{"compound": "monoclinic Cd2 Pb1 Rb2 Se4", "space_group": "#12", "system": "uniaxial [010] strain of +2%", "method": "GGA-PBEsol", "E(ε) − E(0) [meV/atom]": 1.565, "tension-positive uniaxial stress [GPa]": 0.823}
{"compound": "hexagonal Al1 H1 P1 Rb1", "space_group": "#186", "system": "ε_biax = +3% in the (0001) plane", "method": "GGA-PBEsol", "E(ε) − E(0) [meV/atom]": 12.30, "average in-plane stress (σxx + σyy)/2 (tensile > 0) [GPa]": 2.967}
{"compound": "HgO", "space_group": "P3221", "system": "+0.8% uniaxial strain along [0001]", "method": "HSE06+D3", "E(ε) − E(0) [meV/atom]": 0.129, "tension-positive uniaxial stress [GPa]": 0.420}
{"compound": "ZrSn2S3Se3", "space_group": "P3m1", "system": "-0.5% biaxial strain in the (0001) plane", "method": "PET-OMat-S+D3(BJ) (machine-learned potential)", "E(ε) − E(0) [meV/atom]": 0.523, "average in-plane stress (σxx + σyy)/2 (tensile > 0) [GPa]": -0.713}
{"compound": "orthorhombic Al2 Ga1 N3", "space_group": "#44", "system": "uniaxial [001] strain of +0.75%", "method": "r2SCAN meta-GGA", "E(ε) − E(0) [meV/atom]": 0.318, "tension-positive uniaxial stress [GPa]": 1.432}
{"compound": "tetragonal La2 Mg1 O6 Si1", "space_group": "#87", "system": "ε_biax = +1.2% in the (001) plane", "method": "GGA-PBEsol", "E(ε) − E(0) [meV/atom]": 3.338, "average in-plane stress (σxx + σyy)/2 (tensile > 0) [GPa]": 3.983}
{"compound": "monoclinic Bi1 Na2 Te4 Y1", "space_group": "#10", "system": "ε_biax = -1% in the (100) plane", "method": "GGA-PBEsol", "E(ε) − E(0) [meV/atom]": 0.984, "average in-plane stress (σxx + σyy)/2 (tensile > 0) [GPa]": -0.509}
{"compound": "monoclinic ordered Cd0.4Hg0.6S0.2Te0.8", "space_group": "#8", "system": "uniaxial [010] strain of -2.4%", "method": "Stillinger-Weber (force field)", "E(ε) − E(0) [meV/atom]": 2.898, "tension-positive uniaxial stress [GPa]": -1.172}
{"compound": "tetragonal Hf3 O8 Sn1", "space_group": "#121", "system": "(001)-plane biaxial strain: +3.6%, cell clamped out of plane", "method": "r2SCAN+D3(BJ)-ATM", "E(ε) − E(0) [meV/atom]": 50.91, "average in-plane stress (σxx + σyy)/2 (tensile > 0) [GPa]": 18.84}
{"compound": "MoN2", "space_group": "P63/mmc", "system": "+0.8% uniaxial strain along [1-100]", "method": "PET-OMat-S (machine-learned potential)", "E(ε) − E(0) [meV/atom]": 0.793, "tension-positive uniaxial stress [GPa]": 3.614}
{"compound": "InGa5BAs7", "space_group": "R3m", "system": "+1.5% uniaxial strain along [0001]", "method": "r2SCAN meta-GGA", "E(ε) − E(0) [meV/atom]": 2.302, "tension-positive uniaxial stress [GPa]": 2.212}
{"compound": "cubic mercury telluride", "space_group": "#216", "system": "uniaxial [110] strain of -0.5%", "method": "MS2", "E(ε) − E(0) [meV/atom]": 0.096, "tension-positive uniaxial stress [GPa]": -0.171}